Calculated properties

[DFT-r2SCAN] 4H-SiC (P63mc) with Al on 2.78% of the C sites (1.3×10²¹ cm⁻³), periodic array of neutral dopants, site beside 4 Si (quasi-cubic), at the undoped r2SCAN lattice, site symmetry 3m, no spin-orbit coupling (remark: not checked against measurements; another form is close in energy, and other methods may prefer it): theoretical mean energy of the lowest majority-spin impurity band in the gap (above the valence band edge) = 0.73 eV, theoretical bottom of the lowest majority-spin impurity band in the gap (above the valence band edge) = 0.43 eV, theoretical top of the lowest majority-spin impurity band in the gap (above the valence band edge) = 1.15 eV, occupancy f of the lowest majority-spin impurity band (IB) in the gap = 100 %, share on Al of the lowest majority-spin impurity band in the gap = 21 %, share on Al's neighbors of the lowest majority-spin impurity band in the gap = 33 %
[DFT-r2SCAN] bismuth-doped 4H-SiC (P6_3mc) containing 3.0×10²¹ cm⁻³ of substitutional Bi_C (6.25% of that sublattice), charge-neutral periodic doping, hexagonal site bonded to 4 silicon atoms, cell fixed to the undoped r2SCAN lattice, dopant site symmetry 3m, no spin-orbit interaction (remark: not checked against measurements; another form is close in energy, and other methods may prefer it; the valence band edge is ill-defined): theoretical mean energy of the lowest majority-spin impurity band in the gap (above the valence band edge) = 0.30 eV, theoretical bottom of the lowest majority-spin impurity band in the gap (above the valence band edge) = -0.07 eV, theoretical top of the lowest majority-spin impurity band in the gap (above the valence band edge) = 0.79 eV, occupancy f of the lowest majority-spin impurity band (IB) in the gap = 100 %, share on Bi of the lowest majority-spin impurity band in the gap = 30 %, share on Bi's neighbors of the lowest majority-spin impurity band in the gap = 18 %